Calculated properties

At the HISS level, an interstitial O₂ in amorphous InGaZnO_x (In:Ga:Zn = 1:3:2) (remark: a learned potential made the glass; not checked against measurements, and a related check on crystals missed) shows a standard deviation over sites beside voids of the effective correlation energy U of 0.57 eV.